Simulation summary

## rutile O$_{2}$Sn, Hg incorporated on the Sn sublattice, charge 0, spin 1, about D2h symmetry, nucleus: Sn with 6 O at 2.05 to 2.07 Å, 3.75 Å from the atom with the most spin, mean of 4 alike
r²SCAN on HSE06 geometries results
remark: the isotropic part lacks core polarization
isotropic ¹¹⁹Sn hyperfine coupling a: 47.8 MHz
axial ¹¹⁹Sn hyperfine coupling b (A∥ = a + 2b): -1.43 MHz

## HfO$_{4}$Zr in Pc, no. 7, N incorporated on the O sublattice complexed with Sr incorporated on the Hf sublattice, polar orthorhombic phase, Hf and Zr in alternate (001) planes, charge +1, at a 3-fold site of O, C1 symmetry, local vibrational mode: the only one
r2SCAN meta-GGA results
remark: its lab check passed, but had no case like this
harmonic wavenumber: 915 cm-1
harmonic wavenumber (¹⁵N in place of ¹⁴N at the defect's N): 898 cm-1
harmonic wavenumber (¹⁸O in place of ¹⁶O at an O 1.47 Å from the defect's N): 901 cm-1